DFT results

crystal	space group	case	theory	remark	result
gaseous dicarbonyl(cyclopentadienyl)(ethyl)ruthenium (RuCpEt(CO)2)	-	C atom (bonded to O and Ru; one of 2 alike), isolated molecule	r2SCAN on r2SCAN+rVV10 geometries	-	Bader charge of C (ground state) 0.97 e; Bader charge of C (with the core hole, counting its charge) 0.36 e
amorphous Si$_{3}$N$_{4}$, surface groups: 4.3 NH$_{2}$/nm² + 4.3 NH/nm²	-	reaction Mo(cht)(CO)3 → Mo(cht)(CO)2* + CO (Mo(cht)(CO)3 = tricarbonyl(cycloheptatriene)molybdenum) at a full inhibitor layer of butanal (bound by butanal → C4H8O*; 0.9 per nm²), 1.16 nm² cell	HSE06-D3(BJ)//r2SCAN+rVV10	not checked against measurements; its edge-sharing tetrahedra may be unusually reactive; one patch of a glass that a learned potential made; the slab has a lower form	reaction energy (from the separated reactants to the adsorbed products) -0.23 eV; reaction energy (from the separated reactants to the separated products) 0.03 eV
AlN	P63mc	Sn on N's site at the prismatic stacking fault on (11-20), with a shift of 1/2[1-101], charge -1	HSE06 on r2SCAN geometries	not checked against measurements	segregation energy (on the site nearest the fault plane, negative if bound) -1.911 eV
baddeleyite-type hafnia	-	In atom occupying a Hf lattice site next to a missing O atom, charge +2, spin 1/2, on the O site with 3 Hf at a mean 2.08 Å, about C1 symmetry, nucleus: Hf with 7 O at 2.06 to 2.24 Å, 3.38 Å from the atom with the most spin	HSE06	the isotropic part lacks core polarization	isotropic ¹⁷⁷Hf hyperfine coupling a -2.76 MHz; axial ¹⁷⁷Hf hyperfine coupling b (A∥ = a + 2b) -0.11 MHz
Rh(211) with adsorbed AlF$_{3}$	-	-	detailed balance with unit sticking on RPBE//rev-vdW-DF2	the same calculation in rev-vdW-DF2 missed its lab check on binding energies	log10 of the desorption rate constant in s⁻¹ (200 °C) 7.4; log10 of the desorption rate constant in s⁻¹ (300 °C) 8.8; log10 of the desorption rate constant in s⁻¹ (400 °C) 9.8
SiF$_{2}$CH$_{3}$(ads) → SiFCH$_{3}$(ads) + F(ads) on the Ir(111) surface	-	-	rev-vdW-DF2	-	Si-F distance in the transition state (breaking bond) 2.44 Å; magnitude of the transition state's imaginary frequency (rigid slab) 194 cm-1; net Bader charge on the adsorbate in the transition state 0.17 e; zero-point correction to the forward barrier -0.05 eV
neutral He atom interacting with a neutral Ir atom in vacuum	-	lowest electronic state found, spin-unrestricted	scalar-relativistic r2SCAN	-	expectation value of S² (1.4 Å apart) 0.78; expectation value of S² (1.5 Å apart) 0.84; expectation value of S² (1.6 Å apart) 1.02; expectation value of S² (1.8 Å apart) 3.76; expectation value of S² (2 Å apart) 3.75; expectation value of S² (2.2 Å apart) 3.75
scission of surface-bound CCCCC into surface-bound CCC and C2 on the Al/Co termination of CoAl(110)	-	-	rev-vdW-DF2	not checked against measurements; the program warned about an electronic state	reaction energy (each species adsorbed separately) 0.12 eV